Calculations on rutile TiO2 codoped with 1 Al_Ti and 1 F_O per 8 f.u. (lowest arrangement found, (110) film clamped to the lattice of IrO2, space group Cm, the ideal rutile cell's axes a ≤ b, single domain at 0 K and fixed strain) with r²SCAN+rVV10 with PBEsol's Born charges and ε∞ (remark: this method missed its lab check; the cell is polar, so this may be a frozen ferroelectric's response; r2SCAN+rVV10 missed a lab check of how strain shifts anatase's soft mode; undoped rutile TiO2 comes out much too soft) yield an out-of-plane polarization change ΔP⊥ under a field of 1 MV/cm applied in the softer sense of 8.28 μC/cm² and an out-of-plane energy storage density at 1 MV/cm (softer polarity) of 4.08 J/cm³. With r²SCAN+rVV10 with PBEsol's Born charges and ε∞, we obtain for a rutile cell of 8 TiO2 formula units in which silicon replaces 1 of the titanium atoms ((101) film clamped to the lattice of MoO2, space group P1, the ideal rutile cell's axes, single domain at 0 K and fixed strain) (remark: this method missed its lab check; the cell is polar, so this may be a frozen ferroelectric's response; r2SCAN+rVV10 missed a lab check of how strain shifts anatase's soft mode; undoped rutile TiO2 comes out much too soft) an out-of-plane polarization change ΔP⊥ under a field of 1 MV/cm applied in the softer sense of 5.06 μC/cm² and an out-of-plane energy storage density at 1 MV/cm (softer polarity) of 2.54 J/cm³. Calculations on B1 MgO with 1 substitutional Be on the Mg sublattice per 16-formula-unit supercell ((111) film at -2% biaxial strain, space group Cm, pseudocubic axes a ≤ b ≤ c, single domain at 0 K and fixed strain) with LDA (remark: not checked against measurements; r2SCAN+rVV10 missed a lab check of how strain shifts anatase's soft mode; r2SCAN+rVV10 misses the rise in permittivity seen in real (Be,Mg)O films) yield an out-of-plane polarization change ΔP⊥ under a field of 1 MV/cm applied in the softer sense of 0.83 μC/cm² and an out-of-plane energy storage density at 1 MV/cm (softer polarity) of 0.41 J/cm³. Calculations on perovskite SrTiO3:Hf (1 Hf_Ti per 4 f.u.) ((001) film at 0% biaxial strain, space group P1, pseudocubic axes a ≤ b, single domain at 0 K and fixed strain) with r²SCAN+rVV10 with PBEsol's Born charges and ε∞ (remark: this method missed its lab check; for one orientation of the dopants; the cell is polar, so this may be a frozen ferroelectric's response; r2SCAN+rVV10 missed a lab check of how strain shifts anatase's soft mode; omits the quantum motion that keeps real SrTiO3 non-polar) yield an out-of-plane polarization change ΔP⊥ under a field of 1 MV/cm applied in the softer sense of 5.83 μC/cm² and an out-of-plane energy storage density at 1 MV/cm (softer polarity) of 3.23 J/cm³. Calculations on perovskite SrTiO3:Zr (1 Zr_Ti per 4 f.u.) ((001) film at 0% biaxial strain, space group P1, pseudocubic axes a ≤ b, single domain at 0 K and fixed strain) with LDA (remark: the same calculation in r2SCAN+rVV10 missed its lab check; for one orientation of the dopants; the cell is polar, so this may be a frozen ferroelectric's response; its symmetry isn't settled; r2SCAN+rVV10 missed a lab check of how strain shifts anatase's soft mode; omits the quantum motion that keeps real SrTiO3 non-polar) yield an out-of-plane polarization change ΔP⊥ under a field of 1 MV/cm applied in the softer sense of 7.58 μC/cm² and an out-of-plane energy storage density at 1 MV/cm (softer polarity) of 4.53 J/cm³. With r²SCAN+rVV10 with PBEsol's Born charges and ε∞, we obtain for CaTiO3 perovskite ((001) film at -2% biaxial strain, space group Pm, pseudocubic axes a ≤ b, single domain at 0 K and fixed strain) (remark: this method missed its lab check; seems to include a switch that may be irreversible; the cell is polar, so this may be a frozen ferroelectric's response; r2SCAN+rVV10 missed a lab check of how strain shifts anatase's soft mode; r2SCAN+rVV10 overestimates undoped CaTiO3's permittivity) an out-of-plane polarization change ΔP⊥ under a field of 1 MV/cm applied in the softer sense of 47.08 μC/cm² and an out-of-plane energy storage density at 1 MV/cm (softer polarity) of 2.49 J/cm³. With LDA, we obtain for rutile TiO2 codoped with 1 Al_Ti and 1 F_O per 8 f.u. (lowest arrangement found, (001) film at 0% biaxial strain, space group Cm, the ideal rutile cell's axes a ≤ b, single domain at 0 K and fixed strain) (remark: the same calculation in r2SCAN+rVV10 missed its lab check; r2SCAN+rVV10 missed a lab check of how strain shifts anatase's soft mode; undoped rutile TiO2 comes out much too soft) an out-of-plane polarization change ΔP⊥ under a field of 1 MV/cm applied in the softer sense of 9.83 μC/cm² and an out-of-plane energy storage density at 1 MV/cm (softer polarity) of 4.83 J/cm³. Calculations on rutile TiO2 with 2 Al for Ti and 1 O vacancy in 16 formula units (lowest arrangement found, (101) film clamped to the lattice of RuO2, space group P1, the ideal rutile cell's axes, single domain at 0 K and fixed strain) with PBEsol (remark: the same calculation in r2SCAN+rVV10 missed its lab check; the rutile cell can't hold a distortion that may lower it; for one orientation of the dopants; seems to include a switch that may be irreversible; the cell is polar, so this may be a frozen ferroelectric's response; r2SCAN+rVV10 missed a lab check of how strain shifts anatase's soft mode; undoped rutile TiO2 comes out much too soft) yield an out-of-plane polarization change ΔP⊥ under a field of 1 MV/cm applied in the softer sense of 24.70 μC/cm² and an out-of-plane energy storage density at 1 MV/cm (softer polarity) of 5.78 J/cm³. Calculations on KTaO3 perovskite ((001) film at -3% biaxial strain, space group I4cm, pseudocubic axes a ≤ b, single domain at 0 K and fixed strain) with LDA (remark: the same calculation in r2SCAN+rVV10 missed its lab check; functionals give different space groups; the cell is polar, so this may be a frozen ferroelectric's response; r2SCAN+rVV10 missed a lab check of how strain shifts anatase's soft mode; the soft mode is very sensitive to the pseudopotentials) yield an out-of-plane polarization change ΔP⊥ under a field of 1 MV/cm applied in the softer sense of 2.22 μC/cm² and an out-of-plane energy storage density at 1 MV/cm (softer polarity) of 1.11 J/cm³. With r²SCAN+rVV10 with PBEsol's Born charges and ε∞, we obtain for perovskite SrTiO3:Ba (3 Ba_Sr per 4 f.u.) (lowest arrangement found, (001) film at -2% biaxial strain, space group P4mm, pseudocubic axes a ≤ b, single domain at 0 K and fixed strain) (remark: this method missed its lab check; for one orientation of the dopants; the cell is polar, so this may be a frozen ferroelectric's response; r2SCAN+rVV10 missed a lab check of how strain shifts anatase's soft mode; omits the quantum motion that keeps real SrTiO3 non-polar) an out-of-plane polarization change ΔP⊥ under a field of 1 MV/cm applied in the softer sense of 2.17 μC/cm² and an out-of-plane energy storage density at 1 MV/cm (softer polarity) of 1.12 J/cm³. With r²SCAN+rVV10 with PBEsol's Born charges and ε∞, we obtain for rutile-phase TiO2 containing 2 Al in place of Ti and 1 vacant O site per 8 formula units (lowest arrangement found, (001) film clamped to the lattice of RuO2, space group Cm, the ideal rutile cell's axes a ≤ b, single domain at 0 K and fixed strain) (remark: this method missed its lab check; r2SCAN+rVV10 missed a lab check of how strain shifts anatase's soft mode; undoped rutile TiO2 comes out much too soft) an out-of-plane polarization change ΔP⊥ under a field of 1 MV/cm applied in the softer sense of 5.69 μC/cm² and an out-of-plane energy storage density at 1 MV/cm (softer polarity) of 2.85 J/cm³. With PBEsol, we obtain for r-TiO2 (rutile phase) ((101) film clamped to the lattice of SnO2, space group Pc, the ideal rutile cell's axes, single domain at 0 K and fixed strain) (remark: the same calculation in r2SCAN+rVV10 missed its lab check; the cell is polar, so this may be a frozen ferroelectric's response; r2SCAN+rVV10 missed a lab check of how strain shifts anatase's soft mode; undoped rutile TiO2 comes out much too soft) an out-of-plane polarization change ΔP⊥ under a field of 1 MV/cm applied in the softer sense of 20.46 μC/cm² and an out-of-plane energy storage density at 1 MV/cm (softer polarity) of 10.68 J/cm³. With PBEsol, we obtain for rutile-phase TiO2 containing 2 Ga in place of Ti and 1 vacant O site per 8 formula units (lowest arrangement found, (110) film at -2% biaxial strain, space group Cm, the ideal rutile cell's axes a ≤ b, single domain at 0 K and fixed strain) (remark: the same calculation in r2SCAN+rVV10 missed its lab check; for one orientation of the dopants; seems to include a switch that may be irreversible; the cell is polar, so this may be a frozen ferroelectric's response; r2SCAN+rVV10 missed a lab check of how strain shifts anatase's soft mode; undoped rutile TiO2 comes out much too soft) an out-of-plane polarization change ΔP⊥ under a field of 1 MV/cm applied in the softer sense of 15.14 μC/cm² and an out-of-plane energy storage density at 1 MV/cm (softer polarity) of 6.23 J/cm³. With PBEsol, we obtain for Ruddlesden-Popper Sr5Ti4O13 ((001) film at +0.5% biaxial strain, space group Cc, the ideal Ruddlesden-Popper cell's axes a ≤ b, single domain at 0 K and fixed strain) (remark: the same calculation in r2SCAN+rVV10 missed its lab check; functionals disagree on whether it's polar; the cell is polar, so this may be a frozen ferroelectric's response; r2SCAN+rVV10 missed a lab check of how strain shifts anatase's soft mode) an out-of-plane polarization change ΔP⊥ under a field of 1 MV/cm applied in the softer sense of 4.08 μC/cm² and an out-of-plane energy storage density at 1 MV/cm (softer polarity) of 2.04 J/cm³. Calculations on (Al, Ta) co-doped rutile TiO2 with 1 Al and 1 Ta on Ti sites in 8 formula units (lowest arrangement found, (101) film clamped to the lattice of MoO2, space group P1, the ideal rutile cell's axes, single domain at 0 K and fixed strain) with LDA (remark: the same calculation in r2SCAN+rVV10 missed its lab check; for one orientation of the dopants; r2SCAN+rVV10 missed a lab check of how strain shifts anatase's soft mode; undoped rutile TiO2 comes out much too soft) yield an out-of-plane polarization change ΔP⊥ under a field of 1 MV/cm applied in the softer sense of 8.34 μC/cm² and an out-of-plane energy storage density at 1 MV/cm (softer polarity) of 4.10 J/cm³. Calculations on perovskite SrTiO3 with 4 Ba for Sr in 8 formula units (one quasi-random cell, (001) film clamped to the lattice of SrVO3, space group P42mc, pseudocubic axes a ≤ b, single domain at 0 K and fixed strain) with r²SCAN+rVV10 with PBEsol's Born charges and ε∞ (remark: this method missed its lab check; for one orientation of the dopants; the cell is polar, so this may be a frozen ferroelectric's response; r2SCAN+rVV10 missed a lab check of how strain shifts anatase's soft mode; omits the quantum motion that keeps real SrTiO3 non-polar) yield an out-of-plane polarization change ΔP⊥ under a field of 1 MV/cm applied in the softer sense of 1.79 μC/cm² and an out-of-plane energy storage density at 1 MV/cm (softer polarity) of 0.90 J/cm³. Calculations on rutile-phase TiO2 containing 2 Sc in place of Ti and 1 vacant O site per 8 formula units (lowest arrangement found, (101) film clamped to the lattice of MoO2, space group P1, the ideal rutile cell's axes, single domain at 0 K and fixed strain) with PBEsol (remark: the same calculation in r2SCAN+rVV10 missed its lab check; r2SCAN+rVV10 missed a lab check of how strain shifts anatase's soft mode; undoped rutile TiO2 comes out much too soft) yield an out-of-plane polarization change ΔP⊥ under a field of 1 MV/cm applied in the softer sense of 3.42 μC/cm² and an out-of-plane energy storage density at 1 MV/cm (softer polarity) of 1.71 J/cm³. With LDA, we obtain for rutile TiO2 with 1 Al for Ti and 1 interstitial H in 8 formula units (lowest arrangement found, (001) film at -2% biaxial strain, space group P1, the ideal rutile cell's axes a ≤ b, single domain at 0 K and fixed strain) (remark: the same calculation in r2SCAN+rVV10 missed its lab check; r2SCAN+rVV10 missed a lab check of how strain shifts anatase's soft mode; undoped rutile TiO2 comes out much too soft) an out-of-plane polarization change ΔP⊥ under a field of 1 MV/cm applied in the softer sense of 8.71 μC/cm² and an out-of-plane energy storage density at 1 MV/cm (softer polarity) of 4.30 J/cm³. Calculations on Al-substituted rutile TiO2 with interstitial hydrogen (8-f.u. supercell, 1 Al_Ti, 1 H_i) (lowest arrangement found, (110) film clamped to the lattice of MoO2, space group P1, the ideal rutile cell's axes a ≤ b, single domain at 0 K and fixed strain) with LDA (remark: the same calculation in r2SCAN+rVV10 missed its lab check; r2SCAN+rVV10 missed a lab check of how strain shifts anatase's soft mode; undoped rutile TiO2 comes out much too soft) yield an out-of-plane polarization change ΔP⊥ under a field of 1 MV/cm applied in the softer sense of 4.38 μC/cm² and an out-of-plane energy storage density at 1 MV/cm (softer polarity) of 2.21 J/cm³. With PBEsol, we obtain for anatase TiO2 with 1 Hf for Ti in 8 formula units ((101) film at 0% biaxial strain, space group P-42m, the ideal anatase cell's axes, single domain at 0 K and fixed strain) (remark: the same calculation in r2SCAN+rVV10 missed its lab check; r2SCAN+rVV10 missed a lab check of how strain shifts anatase's soft mode) an out-of-plane polarization change ΔP⊥ under a field of 1 MV/cm applied in the softer sense of 6.32 μC/cm² and an out-of-plane energy storage density at 1 MV/cm (softer polarity) of 3.03 J/cm³. Calculations on rutile-phase TiO2 containing 2 Sc in place of Ti and 1 vacant O site per 8 formula units (lowest arrangement found, (110) film at +2% biaxial strain, space group Imm2, the ideal rutile cell's axes a ≤ b, single domain at 0 K and fixed strain) with LDA (remark: the same calculation in r2SCAN+rVV10 missed its lab check; functionals disagree on whether it's polar; for one orientation of the dopants; r2SCAN+rVV10 missed a lab check of how strain shifts anatase's soft mode; undoped rutile TiO2 comes out much too soft) yield an out-of-plane polarization change ΔP⊥ under a field of 1 MV/cm applied in the softer sense of 2.27 μC/cm² and an out-of-plane energy storage density at 1 MV/cm (softer polarity) of 1.16 J/cm³. With PBEsol, we obtain for perovskite SrTiO3 with 1 Zr for Ti in 4 formula units ((001) film clamped to the lattice of SrVO3, space group P4, pseudocubic axes a ≤ b, single domain at 0 K and fixed strain) (remark: the same calculation in r2SCAN+rVV10 missed its lab check; for one orientation of the dopants; the cell is polar, so this may be a frozen ferroelectric's response; r2SCAN+rVV10 missed a lab check of how strain shifts anatase's soft mode; omits the quantum motion that keeps real SrTiO3 non-polar) an out-of-plane polarization change ΔP⊥ under a field of 1 MV/cm applied in the softer sense of 4.06 μC/cm² and an out-of-plane energy storage density at 1 MV/cm (softer polarity) of 2.05 J/cm³. With r²SCAN+rVV10 with PBEsol's Born charges and ε∞, we obtain for SrTiO3 perovskite ((111) film at +1% biaxial strain, space group Cc, pseudocubic axes a ≤ b ≤ c, single domain at 0 K and fixed strain) (remark: this method missed its lab check; functionals disagree on how polar it is; seems to include a switch that may be irreversible; the cell is polar, so this may be a frozen ferroelectric's response; r2SCAN+rVV10 missed a lab check of how strain shifts anatase's soft mode; omits the quantum motion that keeps real SrTiO3 non-polar) an out-of-plane polarization change ΔP⊥ under a field of 1 MV/cm applied in the softer sense of 35.44 μC/cm² and an out-of-plane energy storage density at 1 MV/cm (softer polarity) of 6.55 J/cm³. Calculations on rutile-phase TiO2 containing 2 Al in place of Ti and 1 vacant O site per 16 formula units (lowest arrangement found, (110) film at -2% biaxial strain, space group Fmm2, the ideal rutile cell's axes a ≤ b, single domain at 0 K and fixed strain) with PBEsol (remark: the same calculation in r2SCAN+rVV10 missed its lab check; the rutile cell can't hold a distortion that may lower it; for one orientation of the dopants; r2SCAN+rVV10 missed a lab check of how strain shifts anatase's soft mode; undoped rutile TiO2 comes out much too soft) yield an out-of-plane polarization change ΔP⊥ under a field of 1 MV/cm applied in the softer sense of 3.65 μC/cm² and an out-of-plane energy storage density at 1 MV/cm (softer polarity) of 1.92 J/cm³. Calculations on r-TiO2 (rutile phase) ((101) film strained 25% of the way to the lattice of MoO2, space group P1, the ideal rutile cell's axes, single domain at 0 K and fixed strain) with r²SCAN+rVV10 with PBEsol's Born charges and ε∞ (remark: this method missed its lab check; its symmetry isn't settled; r2SCAN+rVV10 missed a lab check of how strain shifts anatase's soft mode; undoped rutile TiO2 comes out much too soft) yield an out-of-plane polarization change ΔP⊥ under a field of 1 MV/cm applied in the softer sense of 27.38 μC/cm² and an out-of-plane energy storage density at 1 MV/cm (softer polarity) of 11.54 J/cm³.